When Mo<sub>2</sub>TeSe<sub>2</sub>S (#156) is calculated with r²SCAN+rVV10, the ΔE<sub>f</sub> is -0.7 eV atom⁻¹. When Sr<sub>2</sub>Au<sub>6</sub>SiAs (#59) is calculated with r²SCAN, the ΔE<sub>f</sub> is -0.5 eV atom⁻¹. We ran r²SCAN on intermetallic YMg<sub>14</sub>Mn (#38) and found that its ΔE<sub>f</sub> is 0.0 eV atom⁻¹. When Li5MoO5 (C2/m) is calculated with r²SCAN+U, the ΔE<sub>f</sub> is -2.2 eV atom⁻¹.